DFT results

SiO2(101) (α-cristobalite, single SiOH: 4.9 nm⁻²), In atom (in Cl3HHfInO2; bonded to 2 O, and to 2 O of the surface) of the adsorbed product of the step In-O-H* + HfCl4 → In-O-HfCl3* + HCl (earlier: InMe3 binds at O-H and loses Me as CH4, then H2O replaces the grafted group's Me with OH, releasing CH4 (twice)), coverage 0.61 per nm² / r2SCAN ΔSCF on r2SCAN+rVV10 geometries (remark: its lab check passed, but had no case like this; its calibration, in a metal, may not carry over; the product may have lower forms) / core-level In 3d5/2 binding energy (from the vacuum level of the adsorbate-free surface, calibrated to one measured line): 451.45 eV
F-terminated amorphous Al2O3 (7.2 F nm⁻²), In atom (bonded to 3 C, and to F of the surface) of intact adsorbed InMe3, coverage 0.90 per nm² / r2SCAN ΔSCF on r2SCAN+rVV10 geometries (remark: its lab check passed, but had no case like this; one small patch, and a learned potential made the glass; the surface is metastable, as it has a lower form; its calibration, in a metal, may not carry over; at best metastable, as a reacted form is lower; a bond of the surface opens) / core-level In 3d5/2 binding energy (from the vacuum level of the adsorbate-free surface, calibrated to one measured line): 452.10 eV